HSE run on rhombohedral Pb2ScOsO6 (space group R3) finished: volume = 18.9 Å³ per atom
r²SCAN run on monoclinic Co6BeSi12 (space group Cm) finished: volume = 12.2 Å³ per atom
r²SCAN+rVV10 run on triclinic HgWI6 (space group P-1), nonmagnetic calculation finished: volume = 39.6 Å³ per atom
r²SCAN run on trigonal V2Mo5N8 (space group P31m) finished: volume = 9.9 Å³ per atom